r2SCAN predicts that intermetallic Sr₂Ni₂In₃Sn₃ (No. 5) has a mean nearest-neighbor distance dNN(Sn) of 2.517 Å and a mean nearest-neighbor distance dNN(In) of 2.557 Å.
r2SCAN gives Sn₃SiCGe₃ (No. 38) a mean nearest-neighbor distance dNN(Sn) of 2.361 Å.